tetragonal Ga3Al3Ni4V2 (I4/mmm, tetragonal) by HSE06 hybrid DFT => calculated band gap E_g 0.0 eV
tetragonal Au2CaO4 (I41/a, tetragonal) by r2SCAN meta-GGA => calculated band gap E_g 2.0 eV